Calculated properties

## N DB with three Ga back bonds near the SiO2/GaN interfaces on the polar faces, 0.9 Å into the GaN from interface 2, the N face, (000-1), of GaN against SiO2, total charge 0, reaction: N• + H2 → N-H + H
HSE06 results
remark: one path at one site in one model; a higher saddle may be missing; not checked against measurements
forward barrier: 1.09 eV
reverse barrier: 1.55 eV

## gaseous bis(tert-butylimido)bis(dimethylamido)tungsten (W(NtBu)2(NMe2)2), C atom (bonded to 3 H and C; one of 6 alike), molecule in vacuo
RPBE ΔSCF on r²SCAN+rVV10 geometries results
remark: its lab check passed, but lacked some of these elements
core-level C 1s binding energy (from the vacuum level, calibrated to one measured line): 289.81 eV
core-level C 1s binding-energy shift (relative to C bonded to 4 H in gaseous CH4): -1.03 eV

## w-Zn0.67Mg0.33O:Sr with Sr at 4.17% of cation sites, cell and ions relaxed to zero stress, single Zn30Mg16Sr2O48 SQS cell
r2SCAN results
remark: the same calculation in r2SCAN+rVV10 missed its lab check
optical permittivity perpendicular to c: 3.62
optical permittivity along c: 3.68

## hydroxyl-covered (0001) face of alpha-Al2O3 bearing 15.3 bridged OH groups per square nanometre, Al atom (in CH4AlO; bonded to O and C, and to 2 O of the surface) of the adsorbed product of the step O-AlMe2* + H2O → O-AlMe(OH)* + CH4 (earlier: AlMe3 monomer binds at O-H and loses Me as CH4), surface coverage 0.73 nm⁻²
HSE06 ΔSCF on r²SCAN+rVV10 geometries results
remark: not checked against measurements; the product may have lower forms
core-level Al 2p3/2 binding-energy shift (relative to Al bonded to 3 C in gaseous AlMe3): -2.04 eV

## Co at the Σ5 (210)[001] symmetric tilt grain boundary in fcc Ir, substituting for Ir, 6.05 solute atoms per nm²
r2SCAN results
shortest Co-Ir distance: 2.32 Å
Bader charge of the Co solute: 0.54 e
expansion normal to the boundary, relative to the clean one: -0.25 Å
magnetic moment of the Co solute: 1.95 μB

## amorphous In-Ga-Zn oxide (In:Ga:Zn = 4:2:3), O atom (bonded to 1 In, 1 Ga and 1 Zn; 3.31 Å from the defect) at an O vacancy (charge +2; the missing O was bonded to 1 In, 1 Ga and 2 Zn; nearest metals Zn at 2.3 Å, Zn at 2.3 Å, Ga at 2.9 Å, Ga at 3.2 Å and In at 3.7 Å)
r2SCAN results
remark: not checked against measurements; a learned potential made the glass; includes a lasting rearrangement of the glass; without the cell's charged background, about 0.2 eV higher per unit of positive charge; with the core hole its sign may differ
initial-state O 1s binding-energy shift (relative to its element's mean in the defect-free film): -0.01 eV
initial-state O 1s binding-energy shift (relative to the same atom without the defect): 0.49 eV

## metallic rhodium in Fm-3m, isolated 0.67 nm thick (110) slab, 5 ML thick
PBEsol + non-self-consistent spin-orbit coupling on rescaled r²SCAN geometries results
remark: functionals differ widely on its moments
density of states at the Fermi level: 2.04 states/(eV atom)

## bare Mo(110), TaCl5 adsorbed, 1.12 nm² cell
transition-state theory on rev-vdW-DF2//r²SCAN+rVV10 results
remark: this method missed its lab check on desorption
Arrhenius activation energy of molecular desorption (250 °C): 4.21 eV
log10 of the rate constant of molecular desorption in s⁻¹ (150 °C): -32.7
log10 of the rate constant of molecular desorption in s⁻¹ (250 °C): -23.1
log10 of the rate constant of molecular desorption in s⁻¹ (350 °C): -16.7
log10 of the rate constant of molecular desorption in s⁻¹ (450 °C): -12.0

## molybdenum monophosphide in P-6m2, free-standing wire, 1.18 nm across and running along [0001],, wire stoichiometry Mo12P12, 24 atoms in the 1D unit cell
PBEsol on rescaled r²SCAN geometries results
remark: not checked against measurements
excess energy over the bulk crystal (0 K): 0.766 eV/atom
excess energy per nominal surface area (0 K): 2.54 J/m²

## interstitial hydrogen near the interface between amorphous HfO2 and the underlying amorphous In2O3, 5.4 Å from interface 2 in a-HfO2, bonded to 1 O for q = +1 and to 2 Hf for q = -1
HISS results
remark: one site in one model; one charge is only metastable; the same calculation in HSE06 missed its lab check
transition level above valence band of amorphous In2O3 (+1/0): 6.34 eV
transition level above valence band of amorphous In2O3 (+1/-1): 3.98 eV

## Al-substituted Pbca ZrO2 (antipolar orthorhombic), Al/(all cations) = 6.25%, compensating O vacancy site fraction = 1.56%, +1% biaxial strain relative to the polar phase's (111) plane, lowest-energy orientation for this phase, one Zr30Al2O63 SQS cell
r²SCAN+rVV10 results
remark: not checked against measurements
energy relative to the polar Pca21 film: 21.5 meV per formula unit

## α-quartz SiO2(0001) slab at a geminal hydroxyl coverage of 9.7 OH/nm², etch step (*O)2SiF2 + HCl(g) + H2O(g) → (*O)SiClF2 + *OH + H2O(g) (HCl breaking the Si-O back bond, with H2O as the proton's relay), cell area 1.44 nm²
HSE06-D3(BJ)//r²SCAN+rVV10 results
remark: r2SCAN+rVV10 missed its lab check on barriers; a higher saddle may lie on the way; the saddle covers only a later part of the step
transition-state energy (relative to the separated reactants): 0.61 eV

## gas-phase addition reaction Ir[MeC(NMe)2](CO)2 + SiH4 → IrH[MeC(NMe)2](SiH3)(CO)2, Me-amd: N,N'-dimethylacetamidinate
ωB97X-D3(BJ) results
activation entropy at 298 K and 1 bar (from separated reactants, singlet path): -158.1 J/(mol K)
zero-point contribution to the activation enthalpy (from separated reactants, singlet path): 4.7 kJ/mol

## 2L MoS2 (3R, AbA/BcB), P = 1 GPa along the layer normal, ABC notation starting at the bottom, uppercase for anion sites
optB86b-vdW results
remark: not checked against measurements; sensitive to the choice of valence shells
interlayer spacing between the facing atomic planes: 2.924 Å

## the aqueous oxidation of the Si-Si bond of SiH2-SiH2 in the ring SiH2(SiH2)4 (a cluster model of amorphous silicon) by HO2⁻, 3 further explicit waters, etchant at 1 mol/L, multistep oxidation
ωB97M-V/SMD//B3LYP-D4 results
remark: this method missed its lab check
Gibbs energy of the reactant complex relative to the separated reactants (25 °C): 15.8 kJ/mol
Gibbs energy of the first transition state relative to the separated reactants (Si-O forms, 25 °C): 26.1 kJ/mol
Gibbs energy of the intermediate relative to the separated reactants (adduct, 25 °C): 12.7 kJ/mol
Gibbs energy of the second transition state relative to the separated reactants (Si-O forms, Si-Si breaks, O-O breaks and H transfer, 25 °C): 51.9 kJ/mol
Gibbs energy of the product complex relative to the separated reactants (25 °C): -495.0 kJ/mol

## CH3CH2CH2C* on Si-terminated TiSi2(021) (C49 phase, cell with a < c < b)
rev-vdW-DF2 results
remark: this method missed its lab check
formation energy (against CH4(g) and H2(g)): 2.50 eV

## interstitial Bi in organosilicate glass (SiCOH) with a CH3/Si ratio of 2/3, q = +2, midgap Fermi level, mean over the most stable site in each supercell
r2SCAN results
remark: not checked against measurements; the glass is a bond-switching model
solution energy (against bulk Bi): 5.15 eV
solution energy (against a free Bi atom): 2.87 eV

## Si(001)-2x1:H, reaction SiHCl3(g) + H* → SiHCl2* + HCl(g) (exchange with a surface group; the two bonds swap partners) at a surface Ge atom next to Ge, 2.36 nm² supercell
transition-state theory on ωB97M-V//r²SCAN+rVV10 results
remark: not checked against measurements
log10 of the rate constant of crossing the barrier in s⁻¹ (from the adsorbed state, 800 °C): 3.7
log10 of the rate constant of crossing the barrier in s⁻¹ (from the adsorbed state, 1000 °C): 5.1

## ordered Hf0.5Zr0.5O2 in Pc, Sb at the Hf position (SbHf), polar orthorhombic phase, Hf and Zr in alternate (001) planes, charge -2, spin 1/2, about C1 symmetry, nucleus: Zr with 7 O at 2.08 to 2.29 Å, 3.33 Å from the atom with the most spin
r²SCAN on HSE06 geometries results
remark: hardly checked against measurements for such a metal; this charge is never the stable one; a lower, rearranged state exists; much of the isotropic part may be the PAW potential's error; the isotropic part is numerically unsure by about 3 MHz; the orbital term is left out, and may be large; the isotropic part lacks core polarization; in a test radical the isotropic part was over 25% off the all-electron value
isotropic ⁹¹Zr hyperfine coupling a: 37.6 MHz

## the reaction CH3NH* → CH2NH* + H* on Ni/Si-terminated NiSi(010) (axes b < a < c)
r²SCAN+rVV10//rev-vdW-DF2 results
remark: the same calculation in rev-vdW-DF2 missed its lab check; the barrier may be too low, as DFT didn't follow the whole path
activation barrier from the adsorbed reactant: 0.74 eV

## wurtzite Al0.167Sc0.417Ga0.417N, 180° domain wall, (10-10) wall plane, zigzag IDB* wall, 1 random configuration, cell size 216 sites
r²SCAN+rVV10 results
remark: not checked against measurements
wall energy: 184 mJ/m²
mean barrier for the wall to move one step, held flat: 276 mJ/m²

## gas-phase dissociation Mg(NH2)(NEtMe) → Mg(NEtMe) + NH2
PBE0-D3(BJ)//ωB97X-D3(BJ) results
remark: not checked against measurements
bond dissociation energy at 0 K: 3.40 eV

## a free-standing (111) film of 5 cation layers cut from polar orthorhombic (Pca21) ZrO2, polar axis c, with 1 × (O replaced by N on the positive face and O replaced by F on the negative face) per 46 Å² cell
r²SCAN on r²SCAN+rVV10 geometries results
remark: not checked against measurements
surface energy (mean of both faces, relative to the crystal and free HF and NH3 and H2O at 0 K): 1.4 J/m2
energy relative to the bulk monoclinic (P21/c) phase and free HF and NH3 and H2O at 0 K: 439.6 meV per cation
energy of the crystal that it was cut from relative to the bulk monoclinic (P21/c) phase: 50.0 meV per cation
energy change from the bare film (per pair of charges put on the faces, taking up HF and NH3 and giving off H2O, negative if favorable): 0.090 eV
vacuum level at the polarization's positive face minus that at its negative face: -0.32 eV

## thermal ALD of RhAl on Al/Rh-terminated RhAl(110) from Rh(CH2CHCH2)(CO)2, then AlI3, then H2, doses: 10 Pa for 2 s then 100 Pa for 10 s then 100 Pa for 10 s, with 5 s purges
a mean-field microkinetic model on optB88-vdW//rev-vdW-DF2 (worse than guessing on published processes) results
remark: this model missed its lab check; the model has no sink for the precursor's carbon, so any that stays limits growth; self-limited growth, off the film's composition, with solid Al2O3 favoured
net Al growth per cycle (100 °C): 0.030 atoms/nm²
net Rh growth per cycle (100 °C): 3.0 atoms/nm²